Simulation summary

DFT (PBEsol) predicts that wurtzite AlN with Mg on 8.33% of the cation sites and Zr on 8.33% of the cation sites ((0001) film at 0% biaxial strain, one quasi-random Al40Mg4Zr4N48 cell) (remark: not checked against measurements) has an a-axis lattice constant of 3.183 Å and a unit-cell dimension along the c axis of 5.007 Å.

PBEsol on HSE06 geometries gives a C atom occupying an O lattice site in monoclinic hafnium(IV) oxide (charge +1, spin 1/2, on the O site with 3 Hf at a mean 2.08 Å, about C1 symmetry, nucleus: Hf with 7 O at 2.04 to 2.24 Å, 3.14 Å from the atom with the most spin) (remark: the isotropic part lacks core polarization) an isotropic hyperfine coupling constant of ¹⁷⁷Hf of 29.4 MHz and a ¹⁷⁷Hf anisotropic hyperfine parameter b (A∥ = a + 2b) of 2.03 MHz.

RPBE//r2SCAN+rVV10 predicts that the removal of one surface atom as H2O(g) on bixbyite-type In2O3(111) with 10.1 HF per nm² adsorbed on the clean surface (1.78 nm² slab cell) (remark: not checked against measurements; a rebuilt layer, which a real surface needn't reach; an upper bound) has a removal energy at the easiest site found, with any ligands taken from the surface of 0.55 eV.

rev-vdW-DF2//r2SCAN+rVV10 gives the reaction HfCl4 → HfCl3* + Cl* at a full inhibitor layer of (dimethylamino)trimethylsilane (bound by SiMe3(NMe2) + H* → SiC3H9* + C2H7N; 2.8 per nm²), less one molecule per cell, on Cu2O(100) with 5.6 bridging OH per nm² (a model of copper's native oxide) (1.43 nm² cell) (remark: not checked against measurements; from a constrained structure, not a true saddle) an ETS relative to the separated reactants of -0.91 eV, an activation barrier relative to the adsorbed state of 0.42 eV and a ΔETS, inhibited minus uninhibited surface, each at its best site of -0.10 eV.

DFT (r2SCAN) predicts that a Si dangling bond (backed by two Si and one Ge, a model of the Pb1 centre) near the interface of SiO2/Si0.75Ge0.25(001) strained to Si (1.0 Å into the Si0.75Ge0.25 from interface 1, total charge -1, reaction: Si-H + H in a bond of the channel → bare Si + H2) (remark: one path at one site in one model; the bonds that change differ from those named; the products have a lower arrangement; the same calculation in HSE06 missed its lab check) has an activation energy for the reverse reaction, Ea,r of 0.99 eV.

HSE06 on r2SCAN geometries gives a Ga atom (bonded to 5 O and 1 H; to 5 O without the defect; 1.74 Å from the defect) at an O vacancy holding one H (charge +1; as H on metal; the missing O was bonded to 3 Ga; nearest metals Ga at 1.7 Å, Ga at 1.9 Å, Ga at 2.1 Å, Ga at 3.3 Å and Ga at 3.4 Å) in Ga2O3 in the amorphous state (remark: such values missed their lab check; a learned potential made the glass) a ⁷¹Ga quadrupolar coupling constant C_Q of -16.1 MHz.

PBEsol + Landauer transport gives the Σ3 (33-2)//(-1 -1 14) asymmetric tilt boundary about [1-10] in body-centered cubic tantalum (remark: the same calculation in r2SCAN missed its lab check) a RA of 0.508 fΩ m², a mean electron reflection probability for incidence from the (33-2) grain of 46.8 %, a mean electron reflection probability for incidence from the (-1 -1 14) grain of 48.4 % and a specific Landauer conductance (per unit area) of 0.9376 ×10¹⁵ S/m².

CCSD(T)//ωB97X-D3(BJ) predicts that the ligand redistribution SiH2Cl2(g) + AlCl3(g) → SiHCl3(g) + AlHCl2(g) (remark: not checked against measurements) has a ΔrH(298 K) of 54.5 kJ/mol.